Computed values

We ran r2SCAN on BaCu₂GeS₃Se [P1, triclinic] (+2% biaxial strain in the (100) plane, other dimensions held) and found that its average nearest-neighbour interatomic distance is 2.405 Å, its shortest S–X distance (X in the first shell) is 2.245 Å and its longest S–neighbour distance in the first coordination sphere is 2.474 Å.